Calculations on Ga2AlAs3 in Imm2 with HSE06 yield a calculated band gap of 1.82 eV. Calculations on hexagonal BaCoO3 with r2SCAN+U yield a calculated band gap of 1.35 eV. Calculations on ScNb(BO3)2 in R-3 with HSE06 yield a calculated band gap of 2.12 eV. With r2SCAN+rVV10, we obtain for YBiSnO6 in P-1 a calculated band gap of 0.93 eV.